Computed values

When a pair made of a C dopant on an O site and a Nb dopant on a Zr site (C_{O}–Nb_{Zr}) in monoclinic zirconia (q = -2, 4-coordinate O site, point group C1) is calculated with PBEsol at r²SCAN's lattice, the C–Nb bond length at the defect is 2.010 Å.